Computed values

crystal & case & method & remark & result \\
\hline
low-density amorphous InGaZnO$_{4}$ (4.75 g/cm³) & O atom (bonded to 1 In, 1 Ga and 1 Zn at 1.83 to 2.14 Å), defect-free, quenched sample 4 & HSE06 on r²SCAN geometries & such values missed their lab check; a learned potential made the glass & nuclear quadrupole coupling constant C_Q of ¹⁷O 5.24 MHz \\
hydroxylated α-Al2O3(0001), with 15.3 bridging OH per nm² & band of the O-H stretch of weakly hydrogen-bonded OH bonded to two Al (mixed with the O-H stretch of OH bonded to two Al; one mode per cell) at the reacting site after the step O-H* + SiH2Cl2 → O-SiH2Cl* + HCl, 1.4 nm² cell & GGA-PBEsol & the product may have lower forms & mean length of the bonds involved in the stretch 0.973 Å \\
gas-phase reaction MoOF4 + SiH3OSiOSiH3 → MoO(SiF(OSiH3)2)F3 & second reactant: a molecular model of a twofold Si, which is a silylene; surface modeled: silica & ωB97X-D3(BJ) & - & Hirshfeld atomic charge q(Mo) in the product 0.92 e; Si Hirshfeld charge (reaction site, product) 0.46 e \\
Ru(0001) surface with a 1/4 ML p(2×2) oxygen adlayer in hcp hollow sites & F atom (in CF; bonded to C) of reacted CF2 (split into CF (on Ru) and F (on Ru)), coverage 0.99 per nm² & PBEsol ΔSCF on r²SCAN+rVV10 geometries & not checked against measurements; other products may be lower & F 1s binding energy shift relative to F bonded to C in gas-phase CF$_{2}$ (work function of the adsorbate-free surface added) -4.39 eV \\